Computed values

PdCa₂KSbO₆ [C2/c, monoclinic] by r²SCAN+rVV10 => density 4.76 g/cm³, energy above competing phases 67 meV/atom, cohesive energy 4.82 eV/atom
W-Ir compound WIr₂ [P2₁/m, monoclinic] by r2SCAN meta-GGA => theoretical band gap 0.00 eV
Sr₄Hf₃SiB₈O₂₄ [P1̄, triclinic] by r²SCAN+rVV10 => formation energy -3.15 eV/atom
barium copper telluride BaCu₂Te₂ [Pnma, orthorhombic] by DD-r²SCANH with spin-orbit coupling => theoretical band gap 1.12 eV
LiIn7Ge7O24(SO4) [P1], no spin by r2SCAN meta-GGA => formation energy -1.79 eV/atom
RhPtGa [Pnma] by r2SCAN meta-GGA => net magnetic moment 0.00 μB/atom
barium strontium iron oxide BaSr₁₁Fe₈O₂₄ [C2/m, monoclinic], (001) slab by r²SCAN+U => surface energy 0.75 J/m2
titanium tin oxide TiSn₂O₄ [P4₂/mbc, tetragonal] by r2SCAN meta-GGA => density 5.38 g/cm³, energy above competing phases 22 meV/atom, cohesive energy 5.43 eV/atom
nickel gallium fluoride NiGaF₇ [P1̄, triclinic] by r²SCAN+rVV10 => net magnetic moment 0.00 μB/atom
CsNO3 [Pnma], (111) surface by r²SCAN+rVV10 (remark: perhaps lowered by a distortion) => surface energy 0.35 J/m2
thallium(III) chloride [R3̄c, rhombohedral] by r²SCAN+rVV10 => formation energy -0.90 eV/atom; vs experiment: TlCl3 (monoclinic, C2/m): formation enthalpy -315.1 kJ/mol (298 K)
Sr2CaONF [Imm2] by HSE06 hybrid DFT => theoretical band gap 2.61 eV